{"compound": "SnCdO2", "space_group": "#36", "system": "at a pressure of 1 GPa", "method": "rev-vdW-DF2", "volumetric mass density [g/cm3]": 7.245, "nearest-neighbor distance averaged over all atoms [angstrom]": 2.142, "mean distance between the cadmium site and the 2 closest atoms [angstrom]": 2.344}
{"compound": "PtNi3SiGe3", "space_group": "#6", "method": "MACE-MPA-0 (machine-learned potential)", "average volume per atom [Å³ per atom]": 14.1}
{"compound": "face-centered cubic Al", "method": "SCAN", "elastic modulus C44 [GPa]": 21.61, "observed": "C44 28 GPa (single crystal, 300 K)"}
{"compound": "Al2PAs", "space_group": "Cm", "system": "on the lattice of Ga2PAs", "method": "GGA-PBE", "remark": "doubtful", "electron effective mass [m_0]": 0.33}
{"compound": "ZrTi2V2N5", "space_group": "#71", "method": "SevenNet-l3i5 (machine-learned potential)", "lowest Γ-point phonon frequency excluding acoustic modes (imaginary reported as negative) [1/cm]": -119.1}
{"compound": "Mo3Fe2CoC", "space_group": "#227", "method": "GGA-PBE", "cell parameter a [angstrom]": 11.03}
{"compound": "WMoSe3Te", "space_group": "#156", "system": "-1.5% axial strain in the [1-100] direction", "method": "HSE06@PBE", "calculated min. direct gap [eV]": 1.677}
{"compound": "CuSn3O4", "system": "ultrathin sheet", "method": "r²SCAN", "nearest-neighbor distance averaged over all atoms [angstrom]": 2.054, "thickness excluding van der Waals radii [angstrom]": 2.421, "cell parameter a [angstrom]": 3.908, "unit-cell edge length b [angstrom]": 7.301, "mean distance between the copper site and the 4 closest atoms [angstrom]": 1.930}
{"compound": "BiCl3", "space_group": "#147", "method": "PET-OMat-S+D3(BJ) (machine-learned potential)", "formation energy per atom [eV per atom]": -1.25, "observed": "BiCl3 (phase not stated): formation enthalpy -379.1 kJ/mol (298 K)"}
{"compound": "VNbO4", "space_group": "#115", "system": "at the lattice parameters of LuNbO4", "method": "HSE03", "largest local magnetic moment (spin contribution) [μB]": 1.556}
{"compound": "HfZrTi2O8", "space_group": "Pm", "method": "HSE", "calculated electronic band gap [eV]": 4.94}
{"compound": "AsB3O6", "space_group": "C2", "method": "LDA", "formation energy per atom [eV per atom]": -2.31}
{"compound": "HfTiNi2Si4", "space_group": "#6", "system": "+1% axial strain in the [100] direction", "method": "GGA-PBE", "mean density of states in a window of roughly ±0.2 eV centred on E_F [states/eV per atom]": 0.570, "E_strained − E_unstrained [meV atom⁻¹]": 0.666, "uniaxial stress (tension positive) [GPa]": 1.779}
{"compound": "SnGeO2", "space_group": "#129", "system": "-1.5% (001) biaxial strain", "method": "r2SCAN+rVV10", "remark": "without LO-TO splitting", "ω_max(Γ) [1/cm]": 571}
{"compound": "BaSi", "space_group": "Cmcm", "method": "GGA-PBE", "lowest Γ-point phonon frequency excluding acoustic modes (imaginary reported as negative) [1/cm]": 73.75}
{"compound": "YInN2", "space_group": "#123", "method": "GGA-PBEsol", "elastic modulus C44 [GPa]": 105.7}
{"compound": "Ga6Te3Se2S", "system": "sheet, +6% uniaxial strain along a shortest lattice vector", "method": "PBE0", "calculated electronic band gap [eV]": 2.16}
{"compound": "GaSbSTe2", "system": "sheet", "method": "HSE", "calculated min. direct gap [eV]": 1.209}
{"compound": "InGaSeTe", "space_group": "#132", "method": "GGA-PBE", "formation energy per atom [eV per atom]": -0.39}
{"compound": "SrNaInHg", "space_group": "#129", "method": "GGA-PBEsol", "formation energy per atom [eV per atom]": -0.32}
{"compound": "Th2Sn", "space_group": "#140", "method": "GGA-PBEsol", "lowest Γ-point phonon frequency excluding acoustic modes (imaginary reported as negative) [1/cm]": 67.02}
{"compound": "Heusler MnPd2Sb", "space_group": "#225", "method": "MACE-MPA-0 (machine-learned potential)", "formation energy per atom [eV per atom]": -0.35}
{"compound": "LaZn3C2", "space_group": "#191", "method": "GGA-PBE", "formation energy per atom [eV per atom]": 0.64}
{"compound": "Si7Ge", "space_group": "#215", "method": "GGA-PBE", "Hill-averaged shear modulus G_H [GPa]": 60.68, "VRH Young's modulus [GPa]": 147.1, "elastic modulus C11 [GPa]": 147.2, "elastic modulus C12 [GPa]": 54.12, "elastic modulus C44 [GPa]": 72.48}
{"compound": "Hf3Zr2Se10", "space_group": "#164", "method": "LDA", "remark": "doubtful: it includes the strain energy of another functional's geometry", "formation energy per atom [eV per atom]": -1.33}
{"compound": "Co3Ni3Sn4S4", "space_group": "#8", "method": "GGA-PBEsol", "average volume per atom [Å³ per atom]": 15.3}
{"compound": "ZrSn4S10", "space_group": "#164", "system": "under biaxial strain of +1.6% in the (0001) plane, other dimensions fixed", "method": "HSE06@PBE", "calculated min. direct gap [eV]": 2.328}
{"compound": "Sr2CrAs2O9", "space_group": "#11", "method": "PBE+U", "formation energy per atom [eV per atom]": -2.40}
{"compound": "Mg2CdZnO4", "space_group": "#123", "system": "ε = +2% along [110], all other strain components zero", "method": "PET-OMat-S (machine-learned potential)", "E_strained − E_unstrained [meV atom⁻¹]": 3.307, "uniaxial stress (tension positive) [GPa]": 4.735}
{"compound": "Nb2TiWO8", "space_group": "Cm", "system": "at 9 GPa", "method": "r²SCAN", "remark": "doubtful: the cells may differ in a second way, such as a distortion that only some of them made, so their differences needn't come from the stated change", "cell parameter a [angstrom]": 12.25, "unit-cell edge length b [angstrom]": 3.954, "c [angstrom]": 6.263, "volumetric mass density [g/cm3]": 6.260, "nearest-neighbor distance averaged over all atoms [angstrom]": 1.898, "d_min(W–first shell) [angstrom]": 1.893}
{"compound": "CdZnSSe", "space_group": "#156", "method": "GGA-PBEsol", "remark": "without LO-TO splitting", "ω_max(Γ) [1/cm]": 279}
{"compound": "LiMn4Co3O12", "space_group": "Im-3", "method": "PBE+U", "formation energy per atom [eV per atom]": -1.64}